Simulation summary

DFT-PBEsol gives manganese tetraboride (Pnnm) (+1.5% [001] uniaxial strain) a cell parameter a of 4.551 Å, a b lattice parameter of 5.328 Å, a lattice parameter c of 2.963 Å, a ρ of 4.539 g/cm3, an average nearest-neighbor distance of 1.769 Å and a d_min(Mn–first shell) of 2.001 Å. Experimentally, unstrained MnB4 (C2/m) has a density of 4.45 g/cm³ (X-ray density).